Computed values

Fe2Zn5 in P4/mbm | r2SCAN | net magnetization 0.00 μB/atom
Ag6MnSe4 in I-42m | r2SCAN | net magnetization 0.00 μB/atom